Calculated properties

gaseous NF2Cl, name: chlorodifluoroamine; ωB97X-D3(BJ); N-F distance (center to ligand): 1.376 Å; N-Cl distance: 1.744 Å; Cl-N-F angle: 105 degrees; F-N-F angle: 102 degrees
gaseous NFBr⁺, singlet, cation of: bromofluoronitrogen; ωB97X-D3(BJ); N-F distance: 1.278 Å; N-Br distance: 1.737 Å; Br-N-F angle: 112 degrees